DFT results

At the HSE12s level, La<sub>2</sub>Pt<sub>2</sub>Pd<sub>2</sub>P<sub>3</sub> (lanthanum platinum palladium phosphide) (space group I-4m2, #119) shows a D(E) averaged from about 0.2 eV below to about 0.2 eV above E<sub>F</sub> of 0.194 states/eV per atom.
According to r²SCAN, In2SnS5 (space group P1) has a computed energy gap of 1.86 eV.
According to SevenNet-0 (machine-learned potential), the Pd-Cu-Ni compound Pd<sub>2</sub>Cu<sub>3</sub>Ni<sub>2</sub> (space group R3m, #160) has a heat of formation of 0.01 eV/atom.
At the mTASK level, SiBr3At (space group Pmn21) shows a computed direct band gap of 4.942 eV.
At the r2SCAN+rVV10 level, ReWCr10 (space group P-1) (+3% biaxial strain in the (001) plane) shows a D(E) averaged from about 0.4 eV below to about 0.4 eV above E<sub>F</sub> of 0.793 states/eV per atom, a strain energy of 33.64 meV/atom and an average in-plane stress (tensile positive) of 14.12 GPa.
According to BLYP, CrCo<sub>3</sub>S<sub>4</sub> (chromium cobalt sulfide) (space group P-43m, #215) (remark: doubtful: the average over energy may be far from the value at the Fermi level itself, and can even change the other way) has a D(E) averaged from about 0.2 eV below to about 0.2 eV above E<sub>F</sub> of 0.866 states/eV per atom.
According to r²SCAN, the Ni-Ir compound NiIr<sub>5</sub> (space group Cmmm, #65) has a d<sub>max</sub> from Ir to its first coordination shell of 2.742 Å.
At the GGA-PBEsol level, the Ru-In-Sn compound Ru<sub>6</sub>In<sub>5</sub>Sn (space group Cmmm, #65) ((001) biaxial strain, ε = +1%) shows a D(E) averaged from about 0.4 eV below to about 0.4 eV above E<sub>F</sub> of 0.978 states/eV per atom, a strain energy of 2.436 meV/atom and an average in-plane stress (tensile positive) of 2.497 GPa.
At the GLLB-SC level, NaInHfF<sub>6</sub> (sodium indium hafnium fluoride) (space group P312, #149) ((10-10) biaxial strain, ε = +1%) (remark: doubtful) shows a CBM effective mass of 1.24 m₀.
According to HSE06, Cd3HgS4 (space group Amm2) has an a of 4.197 Å, a b of 10.12 Å, a unit cell dimension c of 10.17 Å, a volumetric mass density of 5.122 g/cm³, a mean nearest-neighbour (NN) spacing of 2.521 Å and a minimum first-shell distance around Hg of 2.520 Å.
At the r²SCAN level, Ba4Hg2AsP3 (space group P1) (P1 order with 38% unlike pairs) shows a heat of formation of -1.01 eV/atom.
At the WC level, RbKHgSb (space group P-3m1) (remark: doubtful: it includes the strain energy of another functional's geometry) shows a ΔE (vs. P-6m2 phase) of -3.71 meV/atom.